First-principles data

## VPt2Se6 (C2/m), sheet, 1 layer
PBE+D3(BJ) results
WF: 5.2 eV

## B19 MoIr (Pmma), (100) surface, 13.4 Å film
PET-OMat-S (machine-learned potential) results
surface formation energy: 2.3 J/m²

## Ca$_2$ZnSn (010) (Amm2), 6.5 Å slab
PBE results
average nearest-neighbour interatomic distance: 2.951 Å
z$_{max}$ − z$_{min}$ of the slab's atomic positions: 4.123 Å
shortest interatomic distance: 2.753 Å

## wurtzite SiGe (P63mc), (10-10) surface, 13.5 Å film, hydrogen-capped
PBEsol results
film thickness t between the outermost non-hydrogen atom centers: 11.18 Å
d$_{min}$ (non-H atoms only): 2.383 Å

## BaPbZr$_2$O$_6$ (P4/mmm)
LDA results
volume: 14 Å3/atom

## Ti3CN2 (C2/m), neutral N-on-C antisite, 30-atom cell
r2SCAN results
DOS within ~0.4 eV of E$_F$: 0.345 states/eV per atom

## In$_4$AlP$_4$Sb (100) (I$\bar{4}$), 14.0 Å slab
MACE-MPA-0 (machine-learned potential) results
surface formation energy: 0.7 J/m²

## MgAg (10$\bar{1}$0) (R$\bar{3}$m), 3.4 Å slab
LDA results
WF: 4.0 eV

## ordered Ge$_{0.25}$Si$_{0.75}$ (R3m), neutral point defect V$_{\mathrm{Ge}}$, 28-atom supercell under +1.5% (0001) biaxial strain ({111} of the parent cubic lattice)
vdW-DF-cx results
remark: doubtful
net magnetic moment of the simulation cell (spin only): 0.204 μ_B
max. atomic spin moment m$_s$: 0.089 μ_B

## bismuth tellurochloride (BiTeCl) (P6$_3$mc), nanosheet, 3-layer-thick film
PBE+D3(BJ) results
remark: doubtful
ionisation energy: 6.9 eV

## L12 Pd$_3$Fe (111), 6.6 Å slab
PBEsol results
average nearest-neighbour interatomic distance: 2.646 Å
z$_{max}$ − z$_{min}$ of the slab's atomic positions: 4.408 Å
shortest interatomic distance: 2.615 Å

## Al$_3$InP$_2$As$_2$ (Pm)
LDA results
remark: doubtful: it includes the strain energy of another functional's geometry
alloy formation enthalpy from the Pmn21 parent compounds In$_2$PAs and Al$_2$PAs: 7.497 meV atom⁻¹

## C49 zirconium disilicide (001), 3.7 Å slab
PBE results
WF: 4.2 eV
expt.: ZrSi2 (Cmcm): work function 3.95 eV

## ordered AlAs$_{0.5}$P$_{0.5}$ (P$\bar{4}$m2), point defect Ge$_{\mathrm{Al}}$, 1-in-16 replacement
mBJ results
remark: doubtful: the moment doesn't fit the electron count, so bands are partly filled on this k-mesh
net magnetic moment of the simulation cell (spin only): 0.854 μ_B
max. atomic spin moment m$_s$: 0.134 μ_B

## BST50 (BaSrTi$_2$O$_6$) (Pm), vanadium atom occupying a Ti lattice site (site 2 of 2), 25% V doping
PBEsol results
lattice parameter a: 3.922 Å
lattice parameter b: 3.926 Å
length of lattice vector c: 7.843 Å
average distance from the dopant site to its 6 nearest neighbors: 1.929 Å
relative variation of the volume per atom: -1.969 %

## Cd$_3$Hg$_3$Se$_2$STe$_3$ (Cm), neutral point defect Te$_{\mathrm{Se}}$, 36 atoms/cell
PBE+D4 results
calculated HOMO-LUMO energy gap ΔE$_{HL}$: 0.000 eV

## vanadium disulfide (VS$_2$) (P$\bar{3}$m1)
LDA (VWN) results
DOS within ~0.2 eV of E$_F$: 0.684 states/eV per atom
average v$_F$: 3.436 10⁵ m/s

## PbRuO$_4$ (100) (P$\bar{4}$2$_1$m), 7.1 Å slab
PBEsol results
DOS within ~0.2 eV of E$_F$: 0.409 states/eV per atom

## InSc$_2$AlO$_6$ (R3)
r2SCAN results
calculated energy gap: 4.4 eV

## Mo$_3$Se$_5$S, nanosheet
GFN1-xTB (tight binding) results
remark: doubtful: the cell and its end members may not have kept one structure
mixing enthalpy ΔH$_{mix}$ with respect to MoSe$_2$ and MoS$_2$ in the same 2D structure: -4.323 meV atom⁻¹

## Pb$_3$GeSn$_2$ (010) (Imm2), 7.0 Å slab
r2SCAN results
WF: 4.6 eV

## ZrTiSi2 (Pmn21)
PBE results
ΔE$_f$: -0.8 eV atom⁻¹

## MgZn$_2$O$_3$ (Ama2)
MACE-MPA-0+D3(BJ) (machine-learned potential) results
alloy formation enthalpy from the Pm$\bar{3}$n parent compounds MgO and ZnO: -3.623 meV atom⁻¹

## CaPbB4C4 (I422)
optB88-vdW results
directional harmonic mean hole mass ⟨1/m$_h$*⟩⁻¹: 0.442 m₀